First-principles data

* scandium(III) selenide [Fddd]: GGA-PBEsol ΔE_f -1.7 eV/atom
* Ga3SiCN3 [Pm]: BLYP (remark: doubtful: it includes the strain energy of another functional's geometry) ΔE_f -0.4 eV/atom
* Cd3Zn2STe4 [R3m]: PET-OMAD-S+D3(BJ) (machine-learned potential) ΔE_f -0.3 eV/atom
* ZrSnO4 [Pc]: HSE ΔE_f -2.6 eV/atom
* B3AlAsSb3 [R3m]: HSE ΔE_f 0.3 eV/atom
* PdNiCuAl [I-4m2]: LDA ΔE_f -0.5 eV/atom
* BSi2P [I-42d]: PET-OMAD-S (machine-learned potential) ΔE_f -0.2 eV/atom
* Hg2SSe [I-42d]: N12 ΔE_f -0.1 eV/atom
* InSnSb [P3m1]: r²SCAN ΔE_f 0.0 eV/atom
* NaLiZnPbSe4 [Pc]: PBEsol+D3(BJ) ΔE_f -0.6 eV/atom
* MgGePAs [I212121]: PET-MAD-S 1.6+D3(BJ) (machine-learned potential) ΔE_f -0.4 eV/atom
* SnGeO4 [Pnc2]: GGA-PBEsol ΔE_f -1.7 eV/atom
* La2AgSi3 [P-6m2]: optB88-vdW ΔE_f -0.6 eV/atom
* Ti3V3Al2C4 [P-3m1]: r²SCAN ΔE_f -0.8 eV/atom
* Na2ThAs2 [P-3m1]: PET-OMat-S (machine-learned potential) ΔE_f -0.8 eV/atom
* Ag2MgSiS3Se [Cm]: r²SCAN ΔE_f -0.7 eV/atom
* V4Te7Se [P3m1]: rVV10 ΔE_f -0.3 eV/atom
* GaAlN2 [R3m]: PET-MAD-S 1.6+D3(BJ) (machine-learned potential) ΔE_f -1.2 eV/atom
* RbKAlF5 [Pmmm]: AM05 (remark: doubtful: it includes the strain energy of another functional's geometry) ΔE_f -3.2 eV/atom
* Nb6Mo2WPt3 [Immm]: GGA-PBEsol ΔE_f -0.2 eV/atom
* Ag2ScInBr6 [R3]: r²SCAN ΔE_f -1.2 eV/atom
* BeCu2SnTe4 [I-42m]: PET-OMAD-S (machine-learned potential) ΔE_f -0.1 eV/atom
* WCu2Al [P4/mmm]: r²SCAN ΔE_f 0.1 eV/atom
* ScCuSi [P-62m]: MS1 (remark: doubtful: it includes the strain energy of another functional's geometry) ΔE_f -0.6 eV/atom
* Zr2TiTe6 [C2/m]: rVV10 ΔE_f -0.8 eV/atom
* Zr3NbC4 [Cmmm]: r2SCAN+SOC ΔE_f -1.0 eV/atom
* Zr3TaSi4 [Pm]: MACE-MPA-0 (machine-learned potential) ΔE_f -0.8 eV/atom
* Ga3PSb2 [Pmm2]: HSE (remark: doubtful: it includes the strain energy of another functional's geometry) ΔE_f -0.3 eV/atom
* Fe3Ni5 [P2/m]: GGA-PBEsol ΔE_f 0.0 eV/atom
* Ti4WV3C4 [R3m]: r2SCAN+SOC ΔE_f -0.6 eV/atom
* Pb7SnS8 [P4/mmm]: rVV10 (remark: doubtful: it includes the strain energy of another functional's geometry) ΔE_f -0.7 eV/atom
* HgBe2ZnS2Se2 [Cmm2]: GGA-PBEsol ΔE_f -0.6 eV/atom